Task: estimate the PBEsol ΔSCF on r2SCAN+rVV10 geometries result for a surface O atom (bonded to Si, and to Hf of the adsorbate; 0.2 Å below the adsorbate-free surface's top heavy atom) beside the adsorbed product of the step O-Hf(C5H5)(NMe2)2* + O3 → O-Hf(C5H5)(NMe2)(NMeCH2-OOOH)* (earlier: HfCp(NMe2)3 binds at O-H and loses NMe2 as HNMe2) on (101) surface of α-cristobalite SiO2 with a single-silanol density of 4.9 nm⁻² (surface concentration Γ = 0.61 nm⁻²) (remark: its lab check passed, but had no case like this; the product may have lower forms).
Answer: core-level O 1s binding energy (from the vacuum level of the adsorbate-free surface, calibrated to one measured line) 536.70 eV and core-level O 1s binding-energy shift (relative to the substrate's own line) -1.24 eV

Q: What does PBEsol ΔSCF on r2SCAN+rVV10 geometries give for a surface O atom (bonded to 4 Al; level with the adsorbate-free surface's top heavy atom) beside reacted SiI4 (split into I3Si (on Al and O) and I (on Al)) on clean (0001)-oriented α-Al2O3 surface (surface concentration Γ = 0.73 nm⁻²) (remark: its lab check passed, but had no case like this; other products may be lower)?
A: The core-level O 1s binding energy (from the vacuum level of the adsorbate-free surface, calibrated to one measured line) is 536.42 eV and the core-level O 1s binding-energy shift (relative to the substrate's own line) is 0.96 eV.

Task: estimate the PBEsol ΔSCF on r2SCAN+rVV10 geometries result for a surface O atom (bonded to 2 H and Hf; donating an H bond to O, donating an H bond to S; 0.3 Å above the adsorbate-free surface's top heavy atom) beside reacted SOCl2 (split into ClO2S (with O from the slab, on Hf) and Cl (on Hf)) on amorphous HfO2 with 6.7 OH per nm² (coverage 0.84 per nm²) (remark: its lab check passed, but had no case like this; one small patch, and a learned potential made the glass; other products may be lower).
Answer: core-level O 1s binding energy (from the vacuum level of the adsorbate-free surface, calibrated to one measured line) 538.24 eV and core-level O 1s binding-energy shift (relative to the substrate's own line) 3.73 eV